Computed values

Task: estimate the ωB97M-V/SMD//B3LYP-D4 with no outer waters result for the aqueous conversion of [Ce(NO2)(H2O)7]²⁺ (distorted capped square antiprismatic, doublet, ligand bound by 2 O) to [Ce(NO2)(H2O)8]²⁺ (tricapped trigonal prismatic, doublet, ligand bound by 1 N) (balanced by liquid water; ligand, in any protonation state: nitrite) (remark: not checked against measurements).
Answer: standard Gibbs free energy change at 25 °C 26.7 kJ mol⁻¹

Task: estimate the HSE06 ΔSCF on r²SCAN+rVV10 geometries result for a surface Zn atom (bonded to 4 O; 2.6 Å below the adsorbate-free surface's top heavy atom) beside the adsorbed product of the step O-BCl2* + H2O → O-BCl(OH)* + HCl (earlier: BCl3 binds at O-H and loses Cl as HCl) on InGaZnO₄ (amorphous, 6.9 surface OH per nm²) (coverage 0.86 per nm²) (remark: its lab check passed, but had no case like this; one small patch, and a learned potential made the glass; the surface is metastable, as it has a lower form; the product may have lower forms).
Answer: Zn 2p3/2 BE shift from the substrate signal 0.22 eV

Task: estimate the result of a mean-field microkinetic model on rev-vdW-DF2 (worse than guessing on published processes) for thermal ALD of Ru on Ru(0001) from Ru(hfac)2(CO)2, then Al(CH3)3 (doses: 10 Pa for 2 s then 100 Pa for 10 s, with 5 s purges, hfac: hexafluoroacetylacetonate) (remark: this model missed its lab check; the model has no sink for the precursor's carbon, so any that stays limits growth; no growth of Ru, with solid AlF3 favoured; that may be false, as this functional puts deposition too far uphill; the co-reactant alone keeps depositing its own metal).
Answer: net GPC (Ru, 300 °C) 0.00 atoms/nm²

Task: estimate the r²SCAN on r²SCAN+rVV10 geometries result for a Cl atom (bonded to Hf; one of 2 alike) of intact adsorbed HfCl4 on beta-Si₃N₄ (101̄0) (clean surface) (coverage 0.76 per nm²) (remark: partly dissociated, with a bond stretched by over 18%; at best metastable, as a reacted form is lower).
Answer: ground-state q_Bader(Cl) -0.53 e, Bader charge of Cl with the core hole (hole charge included) 0.10 e, adsorbate Bader electron gain in the core-hole state (overstates charge transfer) 0.22 and initial-state ΔBE(Cl 2p3/2) range across like atoms (max − min) 0.24 eV

Task: estimate the HSE06 ΔSCF on r²SCAN+rVV10 geometries result for a surface Ga atom (bonded to 3 N, and to N of the adsorbate; level with the adsorbate-free surface's top heavy atom; Ga-N 1.86 to 2.00 Å, Ga-adsorbate N 2.15 Å) beside the adsorbed product of the step NH3 → NH2* + H* (NH3 dissociates at a bond to H) on bare (101̄0) face of GaN (coverage 1.01 per nm²) (remark: its lab check passed, but had no case like this; the product may have lower forms).
Answer: Ga 2p3/2 BE shift from the substrate signal 0.39 eV

Q: What does PBEsol with a finer k-mesh on r²SCAN+rVV10 geometries give for a shorted capacitor of wurtzite Al0.67Sc0.33N (0001) between Ti-ended TiN(111) electrodes (8 cation planes thick, ordered alloy with zigzag chains of the rarer cation, rock-salt TiN strained to fit the film, single domain, with 1/3 F added for each outermost cation at its top interface, polarized toward the top interface) (remark: not checked against measurements; the electrode is strained by up to 5.6%; includes any change in the interface's reconstruction)?
A: The energy change from the stoichiometric interface (relative to F2 at 0 K, uncorrected) is -4.11 eV per F added.

Task: estimate the HSE06 on r²SCAN geometries result for an O atom (bonded to 3 In; to 4 In without the defect; 2.95 Å from the defect) at interstitial H (charge -1; as H on metal; nearest metals In at 1.8 Å, In at 1.9 Å, In at 2.8 Å, Ga at 3.1 Å and In at 3.5 Å) in amorphous InGaZnO_x (In/Ga/Zn molar ratio 5/1/6) (remark: such values missed their lab check; a learned potential made the glass; usually not the lowest form at this charge; includes a lasting rearrangement of the glass).
Answer: ¹⁷O C_Q 4.42 MHz

Task: estimate the r2SCAN meta-GGA result for La migration by the vacancy mechanism in RhAl (Pm-3m) (on Rh's site, paired with a vacancy of Rh) (remark: not checked against measurements; an upper bound; activation energies built on it missed their lab check).
Answer: migration barrier in all three dimensions 3.35 eV and highest transition-state energy among the impurity hops, referenced to the ground-state impurity–vacancy complex 0.62 eV

Task: estimate the r²SCAN on HSE06 geometries result for a F-for-O substitution adjacent to an O-site vacancy in hexagonal lanthanum(III) oxide (charge -2, spin 3/2, on the O site with 6 La at a mean 2.73 Å and the O site with 4 La at a mean 2.39 Å, about Cs symmetry, nucleus: La with 6 O at 2.40 to 3.05 Å, 3.76 Å from the atom with the most spin) (remark: the ground state is unsure).
Answer: local spin population from Voronoi analysis 0.365 electrons

Q: What does DFT (PBEsol) give for anion-doped polar o-ZrO₂ with 3.12% of the anion sites occupied by C and 3.12% of the O sites vacant as charge compensation (stress-free, Zr32C2O60 cell, single domain, axis 1 the long one and 3 along the polarization as counted from fluorite) (remark: not checked against measurements)?
A: The piezoelectric stress coefficient e33 is -0.78 C/m², the piezoelectric stress coefficient e31 is -0.62 C/m², the piezoelectric stress coefficient e32 is -1.17 C/m², the piezoelectric stress coefficient e15 is -0.03 C/m² and the piezoelectric stress coefficient e24 is 0.96 C/m².

Task: estimate the DD-PBE0 on HSE06 geometries result for Cd on Al's site in α-Al2O3 (R-3c) (charge 0, spin 1/2, about C1 symmetry, nucleus: O with 3 Al at 1.82 to 1.95 Å and 1 Cd at 2.23 Å, 2.67 Å from the atom with the most spin) (remark: the sign means little, as η is near 1).
Answer: ¹⁷O quadrupole coupling constant 1.88 MHz

Q: What does RPBE on rescaled r²SCAN geometries give for a freestanding 1.16-nm-thick (111)-oriented thin film of TiAl (titanium aluminide) (P4/mmm, no. 123) (indices of the four-atom cell, 5 atomic layers)?
A: The largest atomic moment, m_max is 0.95 μ_B, the lowest site magnetic moment (largest moment taken as positive) is -0.15 μ_B and the net total of the atom-resolved magnetic moments (10-atom cell) is 2.05 μ_B.

Q: What does harmonic transition-state theory on RPBE//rev-vdW-DF2 give for the surface reaction MoBr₄_ads → MoBr₃_ads + Br_ads on Mo(110) with 10.7 × 10¹⁴ cm⁻² of preadsorbed Si (1.12 nm² cell) (remark: no saddle was found on the path; may be too fast, as any rise to the separated fragments isn't counted)?
A: The log10 of the forward rate constant in s⁻¹ at 200 °C is 11.6, the log10 of the forward rate constant in s⁻¹ at 300 °C is 11.9, the log10 of the forward rate constant in s⁻¹ at 400 °C is 12.1 and the log10 of the reaction probability per incident gas molecule at 300 °C is 0.0.

Task: estimate the r2SCAN meta-GGA result for an In atom (bonded to 6 O; 2.71 Å from the defect) at interstitial H (charge -1; as a hydroxyl; nearest metals Ga at 2.4 Å, In at 2.5 Å, In at 2.7 Å, In at 2.7 Å and In at 2.8 Å) in amorphous In-Ga oxide (In:Ga = 2:1) (remark: not checked against measurements; a learned potential made the glass; metals trap two of the electrons, and in HSE06 such forms are almost never as stable as charge +1; without the cell's charged background, about 0.2 eV higher per unit of positive charge; with the core hole its sign may differ).
Answer: initial-state In 1s core-level binding energy shift relative to the In average in the defect-free film -0.39 eV and initial-state ΔBE(In 1s) vs. the same atom without the defect 0.01 eV

Task: estimate the RPBE//rev-vdW-DF2 result for the reaction Ni(Me-amd)2* → Ni(Me-amd)* + Me-amd* on Ni/Si-terminated NiSi(111) precovered with 1.3 Me-amd per nm² (1.54 nm² cell, Me-amd: N,N'-dimethylacetamidinate) (remark: the surface itself rearranges; the top lies below the separated reactants or products).
Answer: activation energy (E_a) relative to the adsorbed reactant state -0.10 eV, transition-state level on the energy profile, with the gas-phase reactant as zero -1.20 eV and transition-state destabilization relative to the clean surface, both energies referenced to the gas (positive = less stable) 1.01 eV

Q: What does rev-vdW-DF2 give for interstitial H in the Cu(100) subsurface (the most weakly bound atom of an adsorbed layer of 10.2 H atoms/nm² (6 per cell), with the others left on the surface, most stable site 2.15 to 4.3 Å deep) (remark: this method missed its lab check on pure metals; metastable, as a structure with another adatom moved lies lower; reference state: metastable, as a structure with another adatom moved lies lower)?
A: The energy difference ΔE with respect to H at the surface adsorption site is 0.55 eV.

Task: estimate the LC-ωPBE-D3(BJ)/SMD//B3LYP-D4 with no outer waters result for [Ce(H₂O)₈]³⁺(aq) + C₃H₆NO₃⁻(aq) ⇌ [Ce(C₃H₆NO₃)(H₂O)₆]²⁺(aq) + 2 H₂O (ligand, in any protonation state: L-serinate) (remark: the same calculation in ωB97M-V/SMD missed its lab check; the method's mean absolute error on like measurements is 10.4 log units).
Answer: log10 K_assoc at T = 25 °C 11.5

Task: estimate the r²SCAN on HSE06 geometries result for a F-for-O substitution adjacent to an O-site vacancy in α-quartz germanium oxide (P3₁21, no. 152) (charge 0, spin 1/2, about C1 symmetry, nucleus: O with 2 Ge at 1.73 to 1.78 Å, 1.78 Å from the atom with the most spin, the higher in isotropic coupling's size of 2 such) (remark: this charge is never the stable one).
Answer: ¹⁷O quadrupole coupling constant -6.92 MHz and local spin population from Voronoi analysis 0.077 electrons

Q: What does ωB97X-D3(BJ) give for the encounter complex of TaI₅ and CH₃CH(CH₃)OH in the gas-phase protolysis yielding Ta(CH₃CH(CH₃)O)I4 and HI (singlet)?
A: The H–I distance (bond formed in the reaction) is 2.85 Å and the H–I Mayer BO (bond made in the reaction) is 0.00.

Q: What does ωB97X-D3(BJ) give for the reaction of Ir(OH)₃F₃ with H₂O to form Ir(OH)₄F₂ and HF in the gas phase?
A: The reaction entropy ΔS_r (298 K, 1 bar) is 2.0 J/(mol K) and the reaction zero-point energy change ΔE_ZPE is -1.4 kJ mol⁻¹.

Task: estimate the r²SCAN+rVV10 result for the reaction O-SbI2* + H2O → O-SbI(OH)* + HI (co-reactant's ligand exchange; following O-H* + SbI3 → O-SbI2* + HI; the grafted Sb is bonded to one O of the surface) on α-cristobalite SiO₂(101) with 4.9 single Si-OH groups per nm² (1.63 nm² cell).
Answer: lower bound on the imaginary mode frequency at the first-order saddle point 137 cm-1

Q: What does r²SCAN+rVV10 give for the reaction Al* + 3 F* + 2 SiBr4(g) → Al vacancy + AlFBr2(g) + 2 SiFBr3(g) at a top Al atom (originally bonded to 5 F) on (112̄0) surface of α-AlF₃ (1.39 nm² cell) (remark: this method missed its lab check on which materials etch)?
A: The overall energy of reaction per atom etched is 3.62 eV.

Q: What does transition-state theory on RPBE with PBEsol's prefactor give for Sn adatom at a close-packed Nb(110) step (remark: the same calculation in r2SCAN+rVV10 missed its lab check on barriers; the slab's magnetism may be an artefact)?
A: The per-path rate constant for interlayer hopping down the step at 25 °C is 0.015 s⁻¹, the per-path rate constant for interlayer hopping down the step at 100 °C is 10 s⁻¹, the per-path rate constant for interlayer hopping down the step at 250 °C is 18000 s⁻¹ and the per-path rate constant for interlayer hopping down the step at 400 °C is 1.1e+06 s⁻¹.

Task: estimate the PBEsol on HSE06+D3(BJ) geometries result for an O vacancy (charge 0; 2.7 Å into the amorphous SiO2 from the interface; nearest its centre are Si at 1.4 Å, Si at 1.4 Å and O at 2.3 Å) in a stack of a-SiO₂/ML-MoS₂ (remark: atoms' shifts narrowly missed their lab check; one small model of the interface).
Answer: defect-induced Si 2p core-level binding energy shift (initial-state approximation, single atom at 1.4 Å from the defect centre, lower-valued of 2 groups there) -0.21 eV, initial-state Si 2p core-level shift (CLS) in binding energy due to the defect for a single atom at 1.4 Å from its centre (higher in value of 2 inequivalent sites there) -0.07 eV, defect-induced O 1s core-level binding energy shift (initial-state approximation, single atom at 2.3 Å from the defect centre, lower-valued of 2 groups there) -0.01 eV, initial-state O 1s core-level shift (CLS) in binding energy due to the defect for a single atom at 2.3 Å from its centre (higher in value of 2 inequivalent sites there) 0.11 eV, initial-state O 1s XPS shift produced by the defect at a single atomic site 2.4 Å from its center 0.14 eV and mean initial-state O 1s core-level shift (CLS) in binding energy due to the defect for 2 atoms at 2.7 Å from its centre -0.07 eV

Task: estimate the HSE06 hybrid DFT result for a B-substituted Si dangling bond back-bonded to two C and one N near the interface between nitrided SiO2 and 4H-SiC(11-20) (Δz = 0.7 Å into 4H-SiC from interface 2) (remark: one site in one model; shallow levels aren't counted).
Answer: stable charge state q for all Fermi levels in the 4H-SiC gap 0.00 e

Q: What does RPBE give for Ge segregated at the Σ5 (310)[001] symmetric tilt grain boundary in fcc Ir (one solute atom per 0.94 nm²) (remark: only its sign in r2SCAN was checked against measurements)?
A: The Rice-Wang change in cleavage work per impurity atom (negative when embrittling), impurity at its minimum-energy site on either cleaved surface is -1.69 eV.

Task: estimate the DD-r²SCAN result for a P-for-Si substitution adjacent to a P-for-Si substitution in zircon-type ZrSiO₄ (in its lowest form at each charge) (remark: the pair may not be bound; not checked against measurements).
Answer: relaxation volume of the defect with charge -2, electron chemical potential at the VBM 10.2 Å³, relaxation volume for q = -2, E_F at the CBM 1.6 Å³, ∂E^f/∂ε_biax, (001) plane, tensile ε > 0, q = -2, E_F = VBM -52 meV/%, dE_f/dε for uniaxial stress ∥ [100] (ε > 0 in tension, q = -2, E_F = E_VBM, min. over orientations) -36 meV/% and strain coefficient of the formation energy (tension positive) for uniaxial loading along [100] with free lateral relaxation, most positive over orientations, charge -2, Fermi level at E_V -13 meV/%

Task: estimate the r²SCAN+rVV10 result for the etch step (*Ge)(*GeH)2Ge• + XeF2(g) → (*Ge)(*GeH)2GeF + XeF(g) (the dangling bond taking F from XeF2) on H/Ge(110) at a coverage of one H on every top-layer Ge atom (1.36 nm² cell).
Answer: ΔZPE for reactant adsorption 0 eV

Q: What does optB88-vdW on rev-vdW-DF2 geometries give for an ordered monolayer of the phosphonic acid C18H39O3P (R-PO(OH)2 → RPO3H* + ½ H2, R = octadecyl) on bare W(110) (4.72 molecules per nm², 1 per cell) (remark: this kind of calculation missed its lab check; such changes were mostly too negative; noisy by about 0.05 eV)?
A: The Φ_coated − Φ_uncoated is -3.13 eV.

Task: estimate the r2SCAN meta-GGA result for an O atom (bonded to 2 Ga and 1 Zn; 3.61 Å from the defect) (the higher in shift of 2 such) at an O vacancy (charge +2; the missing O was bonded to 4 Zn; nearest metals Zn at 2.2 Å, Zn at 2.6 Å, Zn at 2.8 Å, Ga at 3.1 Å and Zn at 3.3 Å) in amorphous gallium zinc oxide with an atomic Ga:Zn ratio of 1:2 (remark: not checked against measurements; a learned potential made the glass; includes a lasting rearrangement of the glass; without the cell's charged background, about 0.2 eV higher per unit of positive charge; with the core hole its sign may differ).
Answer: initial-state O 1s core-level binding energy shift relative to the O average in the defect-free film -0.03 eV and initial-state ΔBE(O 1s) vs. the same atom without the defect -0.12 eV

Task: estimate the HSE06 hybrid DFT result for a Pd-for-Hf substitution in monoclinic hafnium dioxide (charge +2, spin 1, about C1 symmetry, nucleus: Hf with 7 O at 2.02 to 2.29 Å, 2.29 Å from the atom with the most spin) (remark: hardly checked against measurements for such a metal; the isotropic part lacks core polarization).
Answer: A_iso(¹⁷⁷Hf) -14.1 MHz and ¹⁷⁷Hf anisotropic hyperfine parameter b (A∥ = a + 2b) -0.46 MHz

Q: What does ωB97M-V//ωB97X-D3(BJ) give for the formation of [SeCl]⁻ together with rearranged [NiPr₂]⁺ by electron impact on SeCl(NiPr₂)(g) (remark: not checked against measurements)?
A: The thermochemical threshold at 0 K is 4.49 eV.